DFT-r2SCAN gives the (100) surface plane of tetragonal Sr$_2$CuFeO$_3$S in P4/nmm (top layer Sr$_2$CuFeO$_3$S, then Sr$_2$CuFeO$_3$S) a local magnetic moment of the topmost Fe atoms of 3.54 Bohr magnetons.
r2SCAN+U predicts that the (100) surface of GdCu3Fe4O12 in Im-3 (ending in half a plane of O over half a plane of Fe, half a plane of O and 2 O) has a local magnetic moment of the topmost Fe atoms of 3.64 Bohr magnetons and a local magnetic moment of the topmost Gd atoms of 6.88 Bohr magnetons.
DFT-r2SCAN gives the (100) surface of UGeS in P4/nmm (ending in UGeS over UGeS) a local magnetic moment of the topmost U atoms of 2.34 Bohr magnetons.
DFT-r2SCAN gives the (110) surface plane of orthorhombic thallium iron selenide (TlFe$_2$Se$_2$) in Cmcm (top layer Se, then Tl) a local magnetic moment of the topmost Fe atoms of 3.12 Bohr magnetons.
DFT-r2SCAN gives the (100) surface plane of pyrochlore Gd$_2$Ru$_2$O$_7$ (top layer half a plane of Gd$_2$Ru$_2$, then O) a local magnetic moment of the topmost Gd atoms of 6.77 Bohr magnetons and a local magnetic moment of the topmost Ru atoms of 0.50 Bohr magnetons.
DFT-r2SCAN gives the (100) surface of YbRh2 in Fd-3m (ending in half a plane of Rh over Yb) a local magnetic moment of the topmost Yb atoms of 0.33 Bohr magnetons.
DFT-r2SCAN predicts that the (103) surface plane of tetragonal praseodymium manganese silicide (PrMn$_2$Si$_2$) in I4/mmm (top layer Mn, then Si) (remark: 4f moments left out) has a local magnetic moment of the topmost Mn atoms of 3.85 Bohr magnetons.
DFT-r2SCAN predicts that the (11-3) surface of NaNd2IrO6 in P21/c (ending in O over 2 O) (remark: 4f moments left out) has a local magnetic moment of the topmost Ir atoms of 0.89 Bohr magnetons.